Simulation summary

Q: What does r²SCAN give for Cs<sub>2</sub>LiAsO<sub>4</sub> in Cmc2<sub>1</sub>?
A: The one-dimensional rms displacement of Cs atoms at 298 K is 0.138 angstrom, the one-dimensional rms displacement of Li atoms at 298 K is 0.130 angstrom, the one-dimensional rms displacement of As atoms at 298 K is 0.105 angstrom and the one-dimensional rms displacement of O atoms at 298 K is 0.138 angstrom.

Task: estimate the r²SCAN result for Gd<sub>6</sub>OsO<sub>12</sub> (gadolinium osmium oxide) in R-3.
Answer: one-dimensional rms displacement of Gd atoms at 298 K 0.068 angstrom, one-dimensional rms displacement of Os atoms at 298 K 0.056 angstrom and one-dimensional rms displacement of O atoms at 298 K 0.082 angstrom

Q: What does r2SCAN+rVV10 give for Ba<sub>3</sub>SiS<sub>5</sub> in Pnma (remark: without LO-TO splitting)?
A: The highest-frequency Γ mode without LO–TO splitting is 564 1/cm.

Task: estimate the r2SCAN+rVV10 and r2SCAN result for SbS2 in C2/m.
Answer: average LO phonon energy 21 meV